When GaMe3 adsorbed on amorphous Al2O3 with 7.2 F per nm² (coverage 0.90 per nm², reacted: split into GaC2H6 (on F) and CH3 (on Al), 1 Ga-C bond opened) is calculated with HSE06-D3//r2SCAN+rVV10 (remark: not checked against measurements; one small patch, and a learned potential made the glass; the surface is metastable, as it has a lower form; other products may be lower), the reactive adsorption energy from the gas (negative if exothermic) is -1.12 eV.

We ran vdW-DF2 on Si2H6(ads) on clean W(110) (coverage 0.88 per nm², reacted: split into 2 × SiH3 (on W), 1 Si-Si bond opened) (remark: the same calculation in r2SCAN+rVV10 missed its lab check; other products may be lower) and found that its reactive adsorption energy from the gas (negative if exothermic) is -2.88 eV.

We ran RPBE-D3//r2SCAN+rVV10 on InCl3 adsorbed on Si(100)-(2×1), with one H on each dimer atom (coverage 0.85 per nm², reacted: 1 of its Cl on 1 Si, its In on 1 Si, inserted into a surface bond, and in the surface 1 Si-Si bond opened) (remark: not checked against measurements; counts from the monomer, though the vapour can be largely dimers; other products may be lower) and found that its reactive adsorption energy from the gas (negative if exothermic) is -0.85 eV.

When HBr adsorbed on fluorinated bixbyite In2O3(111), with 3.4 bridging F per nm² (coverage 0.56 per nm², reacted: split into Br (on In) and H (on O), 1 Br-H bond opened) is calculated with RPBE-D3//r2SCAN+rVV10 (remark: not checked against measurements; other products may be lower), the reactive adsorption energy from the gas (negative if exothermic) is -1.63 eV.

We ran r2SCAN+rVV10 on clean NiSi(010) with adsorbed InCl3, face indexed in Pnma with b the shortest axis (coverage 0.89 per nm², reacted: split into In (on Ni) and 3 × Cl (on Si), 3 In-Cl bonds opened) (remark: not checked against measurements; the thin slab distorts; counts from the monomer, though the vapour can be largely dimers; the surface is metastable, as it has a lower form; other products may be lower) and found that its reactive adsorption energy from the gas (negative if exothermic) is -4.04 eV.

When acetylacetone (enol) adsorbed on Si0.5Ge0.5(100)-(2×1), with one H on each dimer atom (coverage 0.82 per nm², reacted: C5H9O2 (with H from the surface, on Si), 1 O-H bond opened and 1 O-H bond formed) is calculated with rev-vdW-DF2//r2SCAN+rVV10 (remark: not checked against measurements; one random arrangement of the alloy; other products may be lower), the reactive adsorption energy from the gas (negative if exothermic) is -1.06 eV.

We ran HSE06-D3//r2SCAN+rVV10 on Mo(NMe2)4 adsorbed on amorphous SiO2 with 4.1 F per nm² (coverage 0.69 per nm², reacted: 1 of its N on 1 Si, its Mo on 2 O, inserted into a surface bond, and in the surface 1 Si-O bond opened) (remark: not checked against measurements; one small patch, and a learned potential made the glass; the surface is metastable, as it has a lower form; other products may be lower) and found that its reactive adsorption energy from the gas (negative if exothermic) is -0.88 eV.

When AlMe3 adsorbed on Ge(100)-(2×1), with one Cl on each dimer atom (coverage 0.78 per nm², reacted: split into AlC2H6Cl (with Cl from the surface, on Cl) and CH3 (on Ge), 1 Al-C bond opened) is calculated with HSE06-D3//r2SCAN+rVV10 (remark: not checked against measurements; counts from the monomer, though the vapour can be largely dimers; other products may be lower), the reactive adsorption energy from the gas (negative if exothermic) is -1.84 eV.